O6 Pd1 V2 (space group C2/c, no. 15), (0 2 1)-oriented surface by r2SCAN+U+rVV10 -> surface energy γ 0.57 J/m2
tetracalcium trialuminate (space group I4̄3m, no. 217), ion: Li, by: interstitial, directions: 1 by r2SCAN (on a learned potential's structures, which DFT didn't relax again where its forces were small, with any size correction from that potential's own relaxations) (remark: here with no correction for the supercell's size) -> interstitial Li migration barrier along the lowest-energy path 0.62 eV
Ag2 In2 S3 Se1 (space group C2, no. 5) by r2SCAN+rVV10 -> theoretical density 5.15 g/cc, formation energy with respect to competing phases 7 meV atom⁻¹, cohesion energy 3.48 eV atom⁻¹
kesterite-type Cu₂HgSnS₄ by r2SCAN+rVV10 -> bulk modulus K 75 GPa